First-principles data

carbon (Fd-3m, #227), substitutional Sn (SnC), neutral, defect concentration 1 × 10²⁰ cm⁻³; r²SCAN + T-matrix and Boltzmann transport (remark: this method missed its lab check); lattice thermal conductivity at 300 K with defect scattering from the mass difference only: 527 W/(m K); κL (300 K, defect IFC perturbation only): 883 W/(m K)
MgO (Fm-3m), Ca on Mg's site, neutral, 1e20 defects/cm³; r²SCAN + T-matrix and Boltzmann transport (remark: this method missed its lab check); LTC at 300 K with a 20 nm boundary MFP: 17.8 W/(m K); LTC at 300 K with a 100 nm boundary MFP: 28.6 W/(m K); LTC at 300 K with a 1000 nm boundary MFP: 38.9 W/(m K)
4H-silicon carbide, O-for-C substitution (OC), 4H structure, h site of the C sublattice, defect charge +1, 1 unpaired e⁻, scattering by free carriers omitted, mean over directions; r²SCAN + T-matrix and Boltzmann transport (remark: this method missed its lab check on dopants that give free carriers; the defect's scattering is probably a little low; leaves out scattering by the defect's spin or reorientation; rough, as it's largely extrapolated to long waves); lattice thermal conductivity (LTC) with 1 × 10^21 defects/cm^3 at T = 300 K: 88.3 W/(m K)
wurtzite aluminum nitride, interstitial C atom (Cᵢ), charge state -2, free-carrier scattering neglected, directionally averaged; r²SCAN + T-matrix and Boltzmann transport (remark: this method missed its lab check on dopants that give free carriers; the defect's scattering is probably a little low); kL (300 K, defect conc. 1e17 cm⁻³): 344 W/(m K); κph (T = 300 K, n_def = 1 × 10¹⁸ cm⁻³): 336 W/(m K); phonon contribution to the thermal conductivity at 300 K with 1 × 10¹⁹ defects per cm³: 281 W/(m K); κph (T = 300 K, N_def = 1 × 10²⁰ cm⁻³): 142 W/(m K); lattice thermal conductivity (LTC) with 1 × 10^21 defects/cm^3 at T = 300 K: 46.0 W/(m K)
corundum-type gallium(III) oxide, B-for-Ga substitution (BGa), charge state 0, optimized geometry with off-center B, directional average; PBEsol (partly with r²SCAN force constants) + T-matrix and Boltzmann transport (remark: the same calculation in r2SCAN missed its lab check; the change in the bonds probably reaches beyond the atoms calculated); kL (300 K, defect conc. 1e17 cm⁻³): 15.2 W/(m K); κph (T = 300 K, n_def = 1 × 10¹⁸ cm⁻³): 15.2 W/(m K); phonon contribution to the thermal conductivity at 300 K with 1 × 10¹⁹ defects per cm³: 14.9 W/(m K); κph (T = 300 K, N_def = 1 × 10²⁰ cm⁻³): 12.9 W/(m K); lattice thermal conductivity (LTC) with 1 × 10^21 defects/cm^3 at T = 300 K: 7.66 W/(m K)
zinc-blende InP (F-43m), Ti on In's site, charge +1, no free-carrier scattering, 1e20 defects/cm³; PBEsol (partly with r²SCAN force constants) + T-matrix and Boltzmann transport (remark: the same calculation in r2SCAN missed its lab check on dopants that give free carriers; the defect's scattering is probably a little low); κL (300 K, defect IFC perturbation only): 24.9 W/(m K)
indium gallium zinc oxide (R3m, #160), N-for-O substitution (NO), ordered model, O site with 3 Ga and 1 Zn neighbors, q = -1, defect density 1e20 cm⁻³, without phonon-carrier scattering, isotropic average; r²SCAN + T-matrix and Boltzmann transport (remark: this method missed its lab check on dopants that give free carriers; the defect's scattering is probably a little low; the real, disordered material conducts heat much less well); κL (300 K, defect IFC perturbation only): 23.9 W/(m K)
α-aluminum oxide (R-3c, #167), Mn-for-Al substitution (MnAl), charge state -1, 5 unpaired electrons, free-carrier scattering neglected, defect concentration 1 × 10²⁰ cm⁻³; HSE06 (partly with r²SCAN force constants) + T-matrix and Boltzmann transport (remark: the same calculation in r2SCAN missed its lab check on dopants that give free carriers; the defect's scattering is probably a little low; leaves out scattering by the defect's spin or reorientation); in-plane (⊥ c) lattice thermal conductivity at 300 K: 30.6 W/(m K); lattice thermal conductivity along the c axis at 300 K: 31.3 W/(m K)
monoclinic HfO2 (P21/c), Be on Hf's site, charge -2, Be relaxed off the site, like an interstitial beside a vacancy, no free-carrier scattering, 1e20 defects/cm³, averaged over directions; r²SCAN + T-matrix and Boltzmann transport (remark: this method missed its lab check on dopants that give free carriers; the defect's scattering is probably a little low; the host's anharmonic force constants fit less well than usual); κL (300 K, defect IFC perturbation only): 9.00 W/(m K)
diamond cubic Si (Fd-3m), Hf on Si's site, neutral, Hf relaxed off the site; r²SCAN + T-matrix and Boltzmann transport (remark: this method missed its lab check); kL (300 K, defect conc. 1e17 cm⁻³): 162 W/(m K); κph (T = 300 K, n_def = 1 × 10¹⁸ cm⁻³): 149 W/(m K); phonon contribution to the thermal conductivity at 300 K with 1 × 10¹⁹ defects per cm³: 105 W/(m K); κph (T = 300 K, N_def = 1 × 10²⁰ cm⁻³): 41.4 W/(m K)
wurtzite GaN (P63mc), P on Ga's site, charge +2, no free-carrier scattering, 1e20 defects/cm³; PBEsol (partly with r²SCAN force constants) + T-matrix and Boltzmann transport (remark: the same calculation in r2SCAN missed its lab check on dopants that give free carriers; the defect's scattering is probably a little low); in-plane (⊥ c) lattice thermal conductivity at 300 K: 142 W/(m K); lattice thermal conductivity along the c axis at 300 K: 135 W/(m K)
monoclinic ZrO2 (P21/c), vacancy on O's site, threefold O site, charge +2, no free-carrier scattering, averaged over directions; HSE06 (partly with r²SCAN force constants) + T-matrix and Boltzmann transport (remark: the same calculation in r2SCAN missed its lab check on dopants that give free carriers; the defect's scattering is probably a little low; the host's anharmonic force constants fit less well than usual; a lower structure may have been missed; this charge state may not be the stable one); kL (300 K, defect conc. 1e17 cm⁻³): 11.1 W/(m K); κph (T = 300 K, n_def = 1 × 10¹⁸ cm⁻³): 11.1 W/(m K); phonon contribution to the thermal conductivity at 300 K with 1 × 10¹⁹ defects per cm³: 10.9 W/(m K); κph (T = 300 K, N_def = 1 × 10²⁰ cm⁻³): 9.52 W/(m K); lattice thermal conductivity (LTC) with 1 × 10^21 defects/cm^3 at T = 300 K: 5.74 W/(m K)